First-principles data

Crystal  Space group  System  Method  Remark  Result
CoPtPd₂Si₄  Pm  -  MACE-MPA-0 (machine-learned potential)  without LO-TO splitting  highest phonon wavenumber at q = 0 (without LO–TO splitting) 377 1/cm
Cr₆FeCoB₄  Amm2  (001)-plane biaxial strain: -0.8%  PET-OMat-S (machine-learned potential)  -  atomic volume 9.1 Å3/atom
ZrNb₂Al₄  I4/mmm  -  SevenNet-0 (machine-learned potential)  -  enthalpy of formation -0.41 eV atom⁻¹
TiWAl₁₀  P312  (0001)-plane biaxial strain: +1%  DFT-PBEsol  doubtful  magnetic moment per atom 0.04 μB/atom
CoAuCuBi₃  P-3m1  -  MACE-MPA-0 (machine-learned potential)  -  atomic volume 22.5 Å3/atom
Ru₂Ni₃PtAl₆  P4/mmm  -  BLYP  -  theoretical VBM–CBM gap 0.00 eV
Co₅O₈  F-43m  -  MVS  -  magnetic moment per atom 0.38 μB/atom
CaCdNb₄O₁₂  C2/m  -1% [010] uniaxial strain  PET-OMAD-S (machine-learned potential)  -  atomic volume 12.8 Å3/atom